First-principles data

reaction Zn(C2H5)2* → Zn(C2H5)* + C2H5* on Ru(0001) precovered with 3.1 Me-amd per nm², 1.59 nm² cell, Me-amd: N,N'-dimethylacetamidinate by rev-vdW-DF2 => r(Zn···C) of the scissile bond in the transition structure 2.21 Å, ν‡ (magnitude of the imaginary frequency, fixed slab) 40 1/cm, net atomic Bader charges summed over the adsorbate in the transition state -0.23 e, ΔZPE‡ (forward) 0.01 eV
β-Si3N4(0001) with 6.0 NH2 and 6.0 NH per nm², reaction N-Zr(NEtMe)3* + NH3 → N-Zr(NH2)(NEtMe)2* + HNEtMe (co-reactant's ligand exchange; following N-H* + Zr(NEtMe)4 → N-Zr(NEtMe)3* + HNEtMe; the grafted Zr is bonded to one NH and one NH2 of the surface), 1.50 nm² cell by RPBE//r²SCAN+rVV10 (remark: not checked against measurements) => adsorption energy of the reactant before it reacts (negative values mean binding) -0.34 eV, overall reaction energy, from separated reactants to separated products -0.78 eV, E_rxn at the most stable site found (separated products vs. separated reactants) -0.65 eV, energy of reaction from isolated reactants to adsorbed products, before any product desorbs 0.23 eV, desorption energy of the gas-phase product -1.02 eV
amorphous HfO2 with 6.7 OH per nm², band of the bend of OH bonded to two Hf (the highest in wavenumber of 4 such; one mode per cell) at the reacting site before the step O-H* + HfCl4 → O-HfCl3* + HCl, 1.2 nm² cell by r²SCAN+rVV10 (remark: not checked against measurements; one small patch, and a learned potential made the glass) => infrared band strength per cell for out-of-plane polarisation 11 km/mol
α-cristobalite SiO2(101) with 4.9 single silanols per nm², band of the O-C stretch of CH3 bonded to O (one mode per cell) at the reacting site after the step O-HfCl3* + MeOH → O-HfCl2(OMe)* + HCl (earlier: HfCl4 binds at O-H and loses Cl as HCl), 1.6 nm² cell by PBEsol (remark: not checked against measurements; the product may have lower forms) => infrared band strength per cell for out-of-plane polarisation 11 km/mol
gas-phase protolysis MoH2(EtCp)2 + CH3OH → MoH2(CH3O)(EtCp) + EtCpH, EtCpH: 1-ethylcyclopentadiene by r²SCAN-D4//ωB97X-D3(BJ) (remark: the same calculation in ωB97M-V missed its lab check on transition metals' reaction enthalpies) => ΔrH(298 K) 128.6 kJ/mol
Rh(100) bearing an EtCp adlayer, in-plane cell area 1.16 nm² by rev-vdW-DF2 => Φ at 0.9 adsorbates per nm² 4.50 eV, mean atoms-in-molecules (Bader) net charge per adsorbate at 0.9 per square nanometre -0.16 e, Φ at 1.7 adsorbates per nm² 4.00 eV, mean atoms-in-molecules (Bader) net charge per adsorbate at 1.7 per square nanometre -0.25 e, Φ at 2.6 adsorbates per nm² 3.77 eV, mean atoms-in-molecules (Bader) net charge per adsorbate at 2.6 per square nanometre -0.30 e
α-quartz GeO2, Al_Ge–H_i center, charge +1, spin 1/2, about C1 symmetry, nucleus: O with 1 Al at 1.70 Å and 1 Ge at 1.73 Å, 2.7 Å from the atom with the most spin by r²SCAN on HSE06 geometries (remark: HSE06, which gave the structure, may spread the hole too far) => electric quadrupole interaction constant eQV_zz/h of O-17 -4.75 MHz, Voronoi spin population of the atom 0.170 electrons
(Mg, Si) co-doped layered hexagonal AlN with 16.7% Mg and 16.7% Si on the cation sites, layers held flat, lattice-matched in plane to wurtzite (0001), biaxially strained by +2%, one SQS supercell (Al32Mg8Si8N48) by r2SCAN (remark: not checked against measurements) => unit-cell dimension a 3.183 Å, unit-cell parameter c 4.326 Å
decomposition of surface-bound Ir(cyclo-C(CH2)CHCHCHCH) to adsorbed Ir and adsorbed cyclo-C(CH2)CHCHCHCH on iridium (100) by optB88-vdW//rev-vdW-DF2 (remark: the same calculation in rev-vdW-DF2 missed its lab check; an adsorbate's ring lies on the surface, and has nearly left its metal) => transition-state energy relative to the adsorbed reactant 1.45 eV
α-As2Se3, Nb_As, Wyckoff position 4e, coordinated by 3 Se at 2.43 Å on average by DD-RSH-CAM (remark: less sure for a partly filled d or f shell) => trap level Et − Ev (+2/+1) 0.44 eV, trap depth Ec − Et (+2/+1) 1.72 eV, trap level Et − Ev (+1/0) 0.88 eV, donor ionization energy (+1/0) 1.28 eV, trap level Et − Ev (0/−2) 1.59 eV, trap depth Ec − Et (0/−2) 0.56 eV
beta-Ga2O3, C_O–Ca_Ga center, charge state 0, S = 1/2, at the O site coordinated by 3 Ga (mean bond length 1.91 Å) and the Ga site coordinated by 6 O (mean bond length 2.00 Å), approximately C1 symmetry by PBEsol on HSE06 geometries => summed spin population Σρ(C) 0.66 electrons, summed spin population Σρ(Ca) 0.04 electrons, summed spin population Σρ(Ga) 0.05 electrons, summed spin population Σρ(O) 0.25 electrons
hafnium zirconium oxide HfZrO4 [Pc], Ta_Hf, total magnetic moment 2 μB for q = -1 and 1 μB for q = -2 by HSE06 (remark: one charge is never the lowest (negative U)) => trap level Et − Ev (−1/−2) 5.24 eV, trap depth Ec − Et (−1/−2) 0.37 eV
α-Al2O3 [R-3c], Mg_Al–Mg_Al center, charge 0, spin 1, about Ci symmetry, nucleus: O with 2 Al at 1.84 to 1.96 Å and 2 Mg at 2.01 to 2.25 Å, with the most spin, mean of 2 alike by HSE06 => p-orbital spin population in the atom's PAW sphere 0.595 electrons
ferromagnetic Ni(111) slab with one Sb-for-Ni substitution 4.0 Å below the surface by rev-vdW-DF2 (remark: this method missed its lab check on pure metals) => ΔE for host + SbH3(g) → host with Sb replacing one Ni + 3/2 H2(g) + Ni(s, ferromagnetic) -1.43 eV
clean 4H-SiC(11-20) after uptake of 3.7 HF/nm², removal of one surface atom as SiF(g), surface area of 1.07 nm² per cell by HSE06//r²SCAN+rVV10 (remark: not checked against measurements; an upper bound) => removal energy at the easiest site found, with any ligands taken from the surface 9.42 eV
gas-phase silylation reaction Al(CH3)2Cl + Si2Cl6 → Al(SiCl3)(CH3)Cl + SiCl3CH3 by ωB97M-V//ωB97X-D3(BJ) => κ_Eck at 100 °C for the highest-lying TS 1, κ_Eck at 200 °C for the highest-lying TS 1, κ_Eck at 300 °C for the highest-lying TS 1, κ_Eck at 400 °C for the highest-lying TS 1